Computed values

compound  system  method  remark  activation barrier relative to the adsorbed reactant [eV]
the reaction Rh(acac)2* → Rh(acac)* + acac* on Rh(211)  acac: acetylacetonate  optB88-vdW//rev-vdW-DF2  the same calculation in rev-vdW-DF2 missed its lab check  0.33